compound & space group & case & theory & remark & mean atomic volume [Å³/atom] \\
\hline
NbNi$_{3}$Ge$_{2}$ & P6$_{3}$/mmc & - & DFT-PBEsol & - & 12.7 \\
Hg$_{3}$Sn$_{3}$Se$_{4}$Te$_{2}$ & C2/m & - & DFT-PBEsol & - & 26.1 \\
Y$_{4}$AuAsSe$_{2}$ & Cmmm & - & DFT-r2SCAN & - & 24.6 \\
C$_{2}$HgN$_{2}$Se$_{2}$ & C2/m & external pressure of 0.5 GPa & SevenNet-0+D3(BJ) (machine-learned potential) & doubtful: it relaxed to a cell whose proportions differ from the given one's by over 8% & 20.3 \\
Hg2Mg5S4Se3 & R3m & +3% biaxial strain in the (11-20) plane & DFT-r2SCAN & - & 25.9 \\
Zr2CrWTa4C8 & P-1 & +1.5% biaxial strain in the (001) plane & DFT-PBEsol & - & 11.2 \\
double perovskite strontium aluminum tantalate & - & - & DFT-PBEsol & - & 11.8 \\
Li3MoO3H3 & R3 & - & DFT-HSE06 & - & 10.0 \\
CuAsN$_{2}$ & Fdd2 & I$\bar{4}$ atomic arrangement & DFT-PBEsol & - & 11.1 \\
TiPtGe & P4/nmm & ε$_{biax}$ = +0.75% in the (001) plane & DFT-r2SCAN & - & 18.6 \\
ZnWSe4 & C2/c & - & r²SCAN+rVV10 & - & 25.0 \\
La2Bi2O4I3Br & I4mm & - & rev-vdW-DF2 & - & 24.8 \\